Calculated properties

Mg at the Σ3 (111)[1-10] symmetric tilt grain boundary in bcc Mo, dopant on Mo site, 1.45 dopant atoms/nm² | r2SCAN meta-GGA | smallest distance between an magnesium atom and any molybdenum atom 2.88 Å | Bader-analysis charge state of the magnesium solute (negative = electrons gained) 1.55 e | extra boundary-normal displacement of the grains compared with the clean boundary (positive = expansion) 0.06 Å